With HISS, we obtain for interstitial O in HfZrO4 [Pc] (net spin 0 μB at charge +2 and 1 μB at charge +1, in a metastable form at charge +2) (remark: one charge is never the lowest (negative U)) a generalised configuration coordinate offset ΔQ between the +2 and +1 charge states of 5.57 amu^½ Å and a maximum ionic displacement between the +2 and +1 charge states of 0.69 Å.
Calculations on lattice diffusion of W in W with GGA-PBEsol (remark: the same calculation in r2SCAN missed its lab check) yield an Arrhenius activation energy for diffusion, including any point-defect formation term of 5.15 eV.
With LAK on r2SCAN geometries, we obtain for an O atom (bonded to 4 Zn; 2.90 Å from the defect) at an O vacancy (charge 0; the missing O was bonded to 1 In and 3 Zn; nearest metals Zn at 1.7 Å, Zn at 1.9 Å, Zn at 2.0 Å, In at 2.6 Å and Zn at 3.1 Å) in a-InZnO (In:Zn = 1:5) (remark: such values missed their lab check; a learned potential made the glass; it may ionize in a larger cell) a ¹⁷O quadrupolar coupling constant C_Q of 2.76 MHz.
With r2SCAN+rVV10 with HSE06 band edges, we obtain for the N interstitial (N_i) in Al4Sb3As [P-43m, no. 215] (ordered alloy) (remark: a lower state may be missing) a zero-phonon line for hole capture in charge state -3 of 0.80 eV, an E_rel (h⁺ capture at q = -3) of 0.03 eV and a free-to-bound emission linewidth at 300 K (hole capture in charge state -3) of 0.10 eV.
With r2SCAN meta-GGA, we obtain for Ge substituting for Ta in amorphous Cu50Ta50 (averaged over the different sites) (remark: this method missed its lab check; a learned potential made the glass; only 1 site gave a value; sites were chosen for an easy hop of the host's atom) a Q − Q_self for the vacancy hop, with Ta as the self-diffusing atom (barrier difference less binding) of -0.10 eV.
With r2SCAN on HSE06 geometries, we obtain for the Li–C complex (Li_i–C_O) in monoclinic hafnium dioxide (charge 0, spin 1/2, on the O site with 4 Hf at a mean 2.20 Å, about C1 symmetry, nucleus: O with 4 Hf at 2.16 to 2.28 Å, 2.64 Å from the atom with the most spin) (remark: in a test radical the isotropic part was over 25% off the all-electron value) a ¹⁷O isotropic hyperfine coupling constant of -12.9 MHz and a ¹⁷O anisotropic HFCC A_aniso (A∥ = A_iso + 2A_aniso) of -5.57 MHz.
Calculations on interstitially incorporated Y in amorphous TiO2 (defect charge +3, ensemble average over cells) with r2SCAN meta-GGA (remark: a learned potential made the glass) yield a Bader charge of Y in the initial state of the migration of 2.32 e, a net spin moment at the start of migration of 0.0 μ_B, a nearest-neighbor distance of Y in the initial state of migration of 2.23 Å and an initial-state strain energy of the glass matrix for migration of 2.52 eV.
With r2SCAN+rVV10 on rescaled r2SCAN geometries, we obtain for Cl migration by the interstitial mechanism in Ti5Si3 [P63/mcm] (remark: not checked against measurements) a migration energy for three-dimensional diffusion excluding zero-point energy of 6.72 eV and a 3D diffusion barrier with r2SCAN zero-point correction of 6.71 eV.
Calculations on CH3C(CH3)NCCH3* on Al-terminated NiAl(100) with rev-vdW-DF2 yield a d_min(C–Al), adsorbate C to surface Al of 2.03 Å, a d_min(N–Al), adsorbate N to surface Al of 1.94 Å, a r(C–C) within the adsorbate of 1.52 Å and a longest intra-adsorbate C-N bond length of 1.47 Å.
Calculations on an isolated slab of 6 cation layers cut parallel to the (100) plane of β-Ga2O3 (space group C2/m) (indexed on a 12.2 × 3.0 × 5.8 Å cell, 2×1 cell, bare, doped with 1 Sn for Ga and 1 N for O per 35 Å² cell, dopants in the second cation layer) with r2SCAN+rVV10 (remark: not checked against measurements) yield a mean doping-induced bond-vector change in cation layer 1 from the dopant-side face of 0.02 Å, a mean doping-induced bond-vector change in cation layer 2 from the dopant-side face of 0.10 Å, a mean doping-induced bond-vector change in cation layer 3 from the dopant-side face of 0.07 Å, a mean doping-induced bond-vector change in cation layer 4 from the dopant-side face of 0.02 Å, a mean doping-induced bond-vector change in cation layer 5 from the dopant-side face of 0.01 Å and a mean doping-induced bond-vector change in cation layer 6 from the dopant-side face of 0.00 Å.
With RPBE//r2SCAN+rVV10, we obtain for the etch reaction AlF3(s) + iPrOH(g) → AlF2(OiPr)(g) + HF(g) of bulk AlF3 [R-3c] (remark: only r2SCAN+rVV10 has a lab check's verdict) an energy of the overall reaction per atom removed of 2.34 eV.
Calculations on a Ga atom (bonded to 4 O and 1 H; to 5 O without the defect; 1.78 Å from the defect) at an O vacancy holding one H (charge +1; as H on metal; the missing O was bonded to 3 Ga; nearest metals Ga at 1.7 Å, Ga at 2.1 Å, Ga at 2.2 Å, Ga at 3.4 Å and Ga at 3.6 Å) in amorphous In-Ga oxide (In:Ga = 1:5) with LAK on r2SCAN geometries (remark: such values missed their lab check; a learned potential made the glass; the structure isn't a minimum in HSE06; the sign means little, as η is near 1) yield a C_Q (e²qQ/h) of ⁷¹Ga of 30.8 MHz.
Calculations on an O atom (bonded to C, and to Ti of the surface; accepting an H bond from O) of intact adsorbed acetylacetone (enol) on hydroxyl-covered anatase TiO2(001) with a terminal OH density of 4.7 × 10¹⁴ cm⁻² (adsorbed at an areal density of 0.78/nm²) with PBEsol ΔSCF on r2SCAN+rVV10 geometries (remark: the real surface's full reconstruction is left out) yield an O 1s binding energy (referenced to the vacuum level of the adsorbate-free surface, calibrated to one measured line) of 537.61 eV and an O 1s binding energy shift relative to the substrate peak of 1.92 eV.
Calculations on the N–Ca complex (N_O–Ca_Zr) in monoclinic zirconium oxide (q = +3, 3-fold coordinated O site, host O–Zr bond lengths 2.05–2.16 Å) with r2SCAN meta-GGA (remark: such values missed their lab check) yield an O 1s binding-energy shift from the defect-free crystal in the initial-state approximation (average of 2 atoms 3.3 Å from the defect center) of 0.59 eV, an initial-state shift in O 1s core-electron binding energy (ΔCEBE) from its perfect-crystal value, for a single atom 3.4 Å from the defect center of 0.67 eV, an initial-state shift in O 1s core-electron binding energy (ΔCEBE) from its perfect-crystal value, for a single atom 3.5 Å from the defect center of 0.58 eV, an initial-state shift in O 1s core-electron binding energy (ΔCEBE) from its perfect-crystal value, for a single atom 3.8 Å from the defect center of 0.05 eV, an initial-state shift in O 1s core-electron binding energy (ΔCEBE) from its perfect-crystal value, for a single atom 4.1 Å from the defect center of 0.85 eV and an O 1s binding-energy shift from the defect-free crystal in the initial-state approximation (average of 2 atoms 4.4 Å from the defect center) of 0.86 eV.
With RPBE on rescaled rev-vdW-DF2 geometries, we obtain for Ta on one Ti site 4.2 Å below the TiN(100) surface (remark: the same calculation in rev-vdW-DF2 missed its lab check on pure metals; run without spin, though it may be magnetic) a substitution energy of Ta for Ti relative to bulk Ta and bulk Ti of 1.50 eV.
Calculations on the gas-phase protolysis Sc(Me-amd)3 + H2O2 → Sc(Me-amd)2(OOH) + HMe-amd (HMe-amd: N,N'-dimethylacetamidine, Me-amd: N,N'-dimethylacetamidinate) with r2SCAN-D4//ωB97X-D3(BJ) (remark: the same calculation in ωB97M-V missed its lab check on activation energies; the saddle lies below the separated products) yield a ΔH‡ (298 K, singlet path, vs. separated reactants) of -75.3 kJ mol⁻¹.
Calculations on germanium monotelluride [R3m, no. 160] (polar rhombohedral structure, in biaxial tension in (0001), equal strains in the plane, free along its normal) with r2SCAN meta-GGA (remark: past the first instability in r2SCAN) yield an in-plane normal stress along [2-1-10] at maximum stress (tension positive) of 8.21 GPa, an in-plane normal stress perpendicular to [2-1-10] at maximum stress (tension positive) of 8.21 GPa, a smallest germanium–tellurium separation at maximum stress between atoms that were neighbours at zero strain of 3.04 Å and a d_max(Ge–Te) at peak stress over pairs that are neighbors at zero strain of 3.37 Å.
Calculations on the band of the rock of CH3 bonded to O (2 modes per cell) at the reacting site after the step O-H* + SiMe3(OMe) → O-SiMe2(OMe)* + CH4 on amorphous SiO2 with 4.1 OH/nm² (simulation cell of 1.5 nm²) with GGA-PBEsol (remark: such values missed their lab check in r2SCAN+rVV10; one small patch, and a learned potential made the glass; the product may have lower forms) yield a mean harmonic wavenumber weighted by IR intensity of 1155 1/cm.
With r2SCAN+rVV10, we obtain for a single Ir adatom at a B step (with a triangular microfacet), with In in every second site of its edge, of Ir(111) (remark: this method missed its lab check on barriers; the adatom is metastable, as it's lower once it enters or rearranges the surface; it may sink or react before it hops; the added element's arrangement is assumed) an ESB for descent by exchange (descent transition state relative to terrace transition state) of -0.083 eV.
Calculations on the 10 non-hydroxyl O atoms (those within 4 Å of the defect) at interstitial H (charge -1; as a hydroxyl; nearest metals Ga at 2.5 Å, In at 2.6 Å, In at 2.7 Å, Zn at 2.8 Å and In at 2.8 Å) in amorphous indium gallium zinc oxide with an atomic ratio of In:Ga:Zn = 3:1:1 with r2SCAN meta-GGA (remark: not checked against measurements; a learned potential made the glass; it may ionize in a larger cell; metals trap two of the electrons, and in HSE06 such forms are almost never as stable as charge +1; without the cell's charged background, about 0.2 eV higher per unit of positive charge) yield an average initial-state O 1s BE shift vs. the same atoms in the defect-free cell of -0.10 eV.
With B2GP-PLYP-D3(BJ)//ωB97X-D3(BJ), we obtain for the gas-phase dissociative electron attachment e⁻ + Nb(O)H(OiPr)2 → Nb(O)H(OiPr) + OiPr⁻ (remark: not checked against measurements) a thermodynamic threshold energy at 0 K of 3.35 eV.
With LAK on r2SCAN geometries, we obtain for a Zn atom (bonded to 4 O at 1.93 to 2.04 Å) in a-GaZnO (Ga:Zn = 2:1) (non-defective cell, melt-quench realization 8) (remark: such values missed their lab check; a learned potential made the glass) a ⁶⁷Zn NMR quadrupolar coupling parameter C_Q of -20.0 MHz.
With binary-encounter-Bethe (BEB) theory on G0W0 levels//ωB97X-D3(BJ), we obtain for gaseous GeOF2 (name: difluorooxogermanium) (remark: not checked against measurements) a 15 eV total electron ionisation (EI) cross-section of 0.335 Å², a 20 eV total electron ionisation (EI) cross-section of 1.36 Å², a 30 eV total electron ionisation (EI) cross-section of 3.39 Å², a 50 eV total electron ionisation (EI) cross-section of 5.48 Å², a 70 eV total electron ionisation (EI) cross-section of 6.28 Å² and a 100 eV total electron ionisation (EI) cross-section of 6.56 Å².
With r2SCAN+rVV10 on rescaled r2SCAN geometries, we obtain for I trapped at a vacancy of Ti in TiAl3 [I4/mmm] (remark: not checked against measurements; the lowest interstitial has a host atom off its site, which may take a high barrier to reach; a lower, broken-up form of the interstitial isn't counted) a log10 of the vacancy-to-host-atom ratio at which half of the iodine is trapped at 100 °C of -44.6, a log10 of the vacancy-to-host-atom ratio at which half of the iodine is trapped at 400 °C of -25.2 and a log10 of the vacancy-to-host-atom ratio at which half of the iodine is trapped at 800 °C of -16.2.
Calculations on the intermediate in the aqueous oxidation of the Si-Si bond of SiHF-Si on an edge of a ten-atom cage cut from silicon and capped with H, as on a (100) face (a cluster model of silicon) by H2SO5 (3 further explicit waters, etchant at 1 mol/L, its parts already together, multistep oxidation; at this point: adduct) with B3LYP-D4/C-PCM yield a Si–Si distance to the leaving group of 2.355 Å, a new Si–O bond length of 1.833 Å and an angle between the newly formed bond and the leaving-group bond of 95 deg.
With r2SCAN meta-GGA, we obtain for an O atom (bonded to 1 In, 2 Ga and 1 Zn; to 1 In, 1 Ga and 1 Zn without the defect; 3.60 Å from the defect) at an O vacancy holding one H (charge +1; as H on metal; the missing O was bonded to 2 Ga and 2 Zn; nearest metals Zn at 1.7 Å, Ga at 1.9 Å, Ga at 2.3 Å, Zn at 2.4 Å and Ga at 3.4 Å) in amorphous indium gallium zinc oxide with an atomic ratio of In:Ga:Zn = 1:3:2 (remark: not checked against measurements; a learned potential made the glass; without the cell's charged background, about 0.2 eV higher per unit of positive charge; with the core hole its sign may differ) an initial-state O 1s core-level shift (CLS) from the mean O binding energy in the defect-free film of 0.30 eV and an initial-state O 1s core-level shift (CLS) from the same atom's binding energy in the pristine structure of 0.41 eV.
Calculations on the gas-phase dissociative ionization e⁻ + NbCl4(NHtBu) → NbCl3(NHtBu)⁺ + Cl + 2 e⁻ with B2GP-PLYP-D3(BJ)//ωB97X-D3(BJ) (remark: not checked against measurements) yield a thermodynamic threshold energy at 0 K of 9.91 eV.
Calculations on a shorted capacitor of tetragonal (P4mm) KNbO3 (001) between Ni-ended NiAl(001) electrodes (16 cation planes thick, ending in NbO2 below and KO above, CsCl-type NiAl strained to fit the film, abrupt single-domain model, polarized toward the top interface) with RPBE on r2SCAN+rVV10 geometries (remark: the same calculation in HSE06 missed its lab check; sensitive to the k-mesh; carriers spilled into the film in r2SCAN+rVV10, so barriers and fields reflect a pinned band edge, not the interface) yield an electron injection barrier at the electrode from which the polarization points away of -0.12 eV, an electron SBH at the interface on the head side of the polarization vector of -0.24 eV, a φ_Bp at the interface where P points from the electrode into the film of 1.76 eV and a p-type SBH (polarization into the interface) of 1.88 eV.
With HSE06 on r2SCAN geometries, we obtain for an O atom (bonded to 1 In, 2 Ga and 1 Zn; 3.31 Å from the defect) at an O vacancy (charge 0; the missing O was bonded to 1 In, 1 Ga and 1 Zn; nearest metals Ga at 1.5 Å, In at 1.8 Å, Zn at 2.5 Å, Ga at 3.3 Å and Ga at 3.5 Å) in amorphous In-Ga-Zn oxide (In:Ga:Zn = 1:4:1) (remark: such values missed their lab check; a learned potential made the glass) a ¹⁷O quadrupolar coupling constant C_Q of 1.93 MHz.
Calculations on the etch step (*N)2SiF2 + CH3F(g) → (*N)SiF3 + *N(CH3) (CH3F breaking the Si-N back bond; once the site has reacted with 1 HF; the site also has a dative bond to *NH2) on β-Si3N4(0001) slab covered with 6.0 F/nm² and 6.0 NH/nm² (in-plane cell area of 1.50 nm²) with r2SCAN+rVV10 (remark: charges from the smooth valence density) yield a total QTAIM charge of the gas-derived atoms at the transition state of -0.25 e and a total QTAIM charge of the gas-derived atoms with the reaction products adsorbed of -0.45 e.
Calculations on the reaction Ti(N(CH3)2)Cl* → TiCl* + N(CH3)2* on Si/Ti-terminated C54-TiSi2(131) (axes a < b < c) with rev-vdW-DF2 (remark: the saddle has no imaginary mode on a rigid slab) yield a length of the breaking Ti-N bond in the transition state of 3.32 Å, a net Bader charge of the adsorbate at the transition state of 0.22 e and a ZPE(TS) − ZPE(reactant state) of -0.02 eV.
With DD-PBE0 on HSE06 geometries, we obtain for the vacancy–Sc complex (V_Ga–Sc_Ga) in wurtzite gallium(III) nitride (charge -2, spin 1/2, about C1 symmetry, nucleus: Ga with 4 N at 1.92 to 1.96 Å, 1.92 Å from the atom with the most spin, the lower in isotropic coupling's size of 2 such) (remark: the isotropic part lacks core polarization) an isotropic hf interaction constant a of ⁶⁹Ga of -97.1 MHz and a Ga-69 dipolar hyperfine constant A_dip (A∥ = A_iso + 2A_dip) of 0.94 MHz.